Simulation summary

r2SCAN meta-GGA run on PRhTa (Pnma, #62) (remark: has imaginary modes) finished: phonon ω_min (imaginary modes negative) = -51 cm⁻¹, maximum phonon frequency = 403 cm⁻¹